Computed values

Q: What does DFT-LDA give for a neutral O interstitial in RuI3 (P63/mcm) (24-atom cell, I-rich) (remark: doubtful: it includes the strain energy of another functional's geometry)?
A: The E_f is -1.08 eV.

Q: What does r²SCAN give for an As-for-Se substitution (site 7 of 7) in Mg₃Zn₄Se₇ (R3m) (on 1 of 21 sublattice sites)?
A: The total spin magnetic moment of the cell is 1 Bohr magnetons and the maximum site-projected spin moment is 0.421 Bohr magnetons.

Task: estimate the rVV10 result for VSe₅ (Cmcm).
Answer: lowest zone-center optical phonon frequency (negative if imaginary) 25.08 cm^-1

Q: What does DFT-LDA give for the (100) surface of Rb2NiCl5 (I4mm) (7.0 Å film) (remark: doubtful: it includes the strain energy of another functional's geometry)?
A: The surface formation energy is 0.20 J m⁻².

Task: estimate the HSE result for a neutral In-on-P antisite in InBPAs (Pmm2) (32-site supercell, all Δμ = 0 relative to the elemental phases) (remark: doubtful: it includes the strain energy of another functional's geometry).
Answer: E_f 1.42 eV

Q: What does PBEsol+SOC give for a P-for-Se substitution in CuTeSe (P2₁3) (doped with 12.5% phosphorus)?
A: The density of states N(E) averaged over approximately E_F ± 0.4 eV is 0.599 states/eV per atom.

Q: What does GGA-PBEsol give for KNa₂CrO₄ (I4̄2m)?
A: The computed energy band gap is 0.00 eV.

Task: estimate the r²SCAN result for a Pd-for-Au substitution (next to 6 Au and 6 Cu) in Au₇Cu₂ (P3̄1m) (on 1 of 21 sublattice sites).
Answer: cell length a 4.960 Å, lattice parameter c 6.876 Å, average nearest-neighbor distance at the 12-coordinate dopant site 2.788 Å and change in average atomic volume -0.659 %

Task: estimate the HSE12s result for TiVRuSn (F4̄3m).
Answer: net magnetic moment μ 0.75 Bohr magnetons per atom

Q: What does optB88-vdW give for a neutral Ni vacancy defect in Mg₂NiAg (Fm3̄m) (periodic cell with 32 atoms)?
A: The density of states N(E) averaged over approximately E_F ± 0.4 eV is 0.417 states/eV per atom.

Task: estimate the HSE result for Ge substituting for Si (4-fold site) in Co3Si7 (Im-3m) (1 in 28).
Answer: computed widest DOS gap near the Fermi level E_F 0.434 eV and computed occupied-unoccupied gap 0.434 eV

Q: What does HSE give for a neutral O vacancy defect in SrNiTeO₆ (P312) (27-site supercell, all Δμ = 0 relative to the elemental phases)?
A: The E_f is 0.92 eV.

Task: estimate the GGA-PBEsol result for CaRuP (P4/nmm).
Answer: formation energy -0.88 eV atom⁻¹

Q: What does GGA-PBEsol give for ordered In₀.₇₅Ga₀.₂₅SeTe (P1)?
A: The electron effective mass m* is 0.14 m_0.

Q: What does r²SCAN give for a (110) film of ThSb (about 11 Å thick, with Gd for the outermost Th)?
A: The electron work function is 3.85 eV.

Q: What does GGA-PBEsol give for the (010) surface of Rh2S3 (Pbcn) (6.0 Å film)?
A: The electron work function is 5.47 eV.